Q: What does rev-vdW-DF2 give for the reaction Ru(EtCp)(dmpd)* → Ru(dmpd)* + (EtCp)* on Ru(0001) precovered with 7.5 O per nm² (1.59 nm² cell, dmpd: 2,4-dimethylpentadienyl) (remark: this method missed its lab check on clean surfaces' barriers; DFT didn't follow the whole path; the clean surface's value is doubtful; it binds differently on the clean surface)?
A: The energy of the transition state less that on the clean surface, both relative to the gas is 0.63 eV.

Task: estimate the optB88-vdW//rev-vdW-DF2 result for the reaction HCOOH* → HCO* + OH* on Mo(110) precovered with 10.7 F per nm² (1.12 nm² cell) (remark: the same calculation in rev-vdW-DF2 missed its lab check on clean surfaces' barriers; the layer has a lower arrangement that the search missed; the barrier may be too high, as the path starts above the reactants' lowest state; the layer rearranges into a higher form than its reference, and a lower one may exist).
Answer: energy of the transition state less that on the clean surface, both relative to the gas 0.59 eV